Computed values

1. PrZn$_{3}$P$_{3}$ (praseodymium zinc phosphide) (space group P6$_{3}$/mmc, No. 194): r²SCAN flatness of the equilibrium shape 1
2. HoAl3C3 (space group P63/mmc): r²SCAN flatness of the equilibrium shape 1, mean surface energy of the equilibrium shape 2.18 J/m², formation energy of a 5 nm particle -0.237 eV per atom, sphericity of the equilibrium shape 0.92